Calculated properties

DFT-LDA run on Al3P3N8 in P-6 finished: density = 3.197 g/cm3, nearest-neighbor distance averaged over all atoms = 1.656 Å, a = 7.753 Å, c = 2.852 Å, average distance from the P site to its 4 nearest neighbors = 1.668 Å
r²SCAN+D3(BJ)-ATM run on Mg6ZnS7 in R-3m finished: average electron effective mass = 0.44 mₑ